Calculated properties

1. rhombohedral TiBaO₃, carbon on the oxygen site: r²SCAN net atomic charge of C from Bader analysis, defect charge state +6 2.24 e, net atomic charge of C from Bader analysis, defect charge state +4 1.18 e, net atomic charge of C from Bader analysis, defect charge state 0 -1.07 e, net atomic charge of C from Bader analysis, defect charge state -2 -1.53 e